With GGA-PBEsol, we obtain for Sr₂AlTaO₆ in P4/mmm, No. 123 a calculated band gap of 0.99 eV.

Calculations on Cu4NH in P-43m (-2.4% biaxial strain in the (001) plane) with mBJ yield a calculated band gap of 0.00 eV.

With PBE0@PBE, we obtain for CaCdS₂O₈ in Amm2, No. 38 a calculated band gap of 6.33 eV.

With LDA, we obtain for Zr₂CN in P3m1, No. 156 a calculated band gap of 0.00 eV.

Calculations on BeBr₂ in P3₁21, No. 152 with GW (G₀W₀@PBE) yield a calculated band gap of 7.36 eV.

With GGA-PBEsol, we obtain for Sn₂GeSeTe₂ in P3̄m1, No. 164 (biaxial ε_∥ = +1.6%, (0001) plane) a calculated band gap of 0.00 eV.

Calculations on YSc₂In₂N₅ in Cmcm, No. 63 with HSE yield a calculated band gap of 1.68 eV.

With HSE06@PBE, we obtain for AlB₅As₆ in P6̄m2, No. 187 a calculated band gap of 0.97 eV.